Calculated properties

We ran HSE06 on Ir2Au (space group No. 227) and found that its density of states within about 0.2 eV of the Fermi level is 0.548 states/eV per atom, its spin polarisation near the Fermi level is -39.27 % and its largest spin moment on one atom is 0.736 μB.